First-principles data

Formula  Space group  System  Functional  Remark  Electron work function [eV]
OsAl  -  (110) film, roughly 11 Å in thickness, outermost Os sites occupied by Ru  OFR2  -  4.71
Y₈RuCu₂  -  (110) film, slab thickness of about 10 Å, surface indexed in the ordered cell  TASK  -  2.57
HfNiGe  Pnma  (100) surface, 12.9 Å film  DFT-r2SCAN  -  4.64
MnGaB(110) slab  Cmmm, no. 65  5.5 Å thick film  DFT-HSE06  doubtful: the cells may be in different spin or electronic states, so their differences needn't come from the stated change  4.54
Hf₂TaAu(110) slab  P4/mmm, no. 123  4.7 Å thick film  DFT-PBEsol  -  4.11
K₂NaZnF₆(110) slab  Fm-3m, no. 225  8.8 Å thick film  DFT (LDA)  -  7.88
Cs2UBr6  Fm-3m  (111) surface, 19.1 Å film  DFT-PBEsol  doubtful: the run may have ended in a false, metastable or unconverged electronic or spin state  4.06
Ru3B  Cmcm  (110) surface, 13.3 Å film  DFT-PBEsol  -  4.54
LaIrIn₂(001) slab  Cmcm, no. 63  8.1 Å thick film  DFT-HSE06  -  3.74
Sc₆S₅(110) slab  C2/m, no. 12  5.2 Å thick film  DFT-r2SCAN  -  2.89
MnSeF  P3m1, no. 156  sheet, number of layers: 2  rVV10  doubtful  5.26
SrCu₃Si₂(10-10) slab  P6₃/mmc, no. 194  3.5 Å thick film  DFT-PBEsol  doubtful  3.56